formula, symmetry, case, theory, remark, result
ordered Sn0.25Ge0.25Si0.5Se2, "C2, #5", "neutral V_Sn, 48-atom supercell", hybrid DFT (HSE06), -, mean radial shift ⟨Δr⟩ of the defect's first neighbours (negative if inward) -0.365 Å; maximum host-atom displacement Δr_max 1.020 Å
Al2PAs, I-42d, -, hybrid DFT (HSE06), -, theoretical density 3.071 g cm⁻³; mean distance to the closest neighbouring atom 2.394 Å; lattice constant a 5.572 Å; lattice parameter c 11.14 Å; mean bond length at the As site for 4-fold coordination 2.450 Å
DyTi2In4, "I4/mmm, #139", -, EV93, "doubtful: the cells may be in different spin or electronic states, so their differences needn't come from the stated change", net magnetization 0.7 μ_B/atom
CrFe2Rh (100) surface, "I4/mmm, #139", 3.6 Å thick, DFT-PBEsol, -, specific surface energy 3.2 J m⁻²
ordered Ba0.25Sr0.5Ca0.25S, "Cmmm, #65", -, PET-OMat-S (machine-learned potential), -, arithmetic mean of the Voigt and Reuss shear moduli 30.45 GPa; Young's modulus (Voigt–Reuss–Hill average) 75.33 GPa; ω_max(Γ) of the simulation cell 243.8 cm-1; mixing energy relative to Sr3CaS4 and Ba3CaS4 in the Cmmm structure -1.205 meV atom⁻¹; νH 0.237; polycrystalline longitudinal sound velocity 4.983 km s⁻¹
Ba3In3Ga2, "P6_3/mmc, #194", "neutral V_Ga, 32-atom supercell", hybrid DFT (HSE06), -, density of electronic states g(E) within roughly 0.4 eV on either side of the Fermi level 0.420 states/eV per atom
Ti5In6 (001) surface, "Immm, #71", 6.6 Å thick, hybrid DFT (HSE06), -, density of electronic states g(E) within roughly 0.2 eV on either side of the Fermi level 0.849 states/eV per atom
YAgSe2, P-3m1, "(11-20) surface, 12.1 Å film", hybrid DFT (HSE06), -, calculated minimum vertical band gap 2.497 eV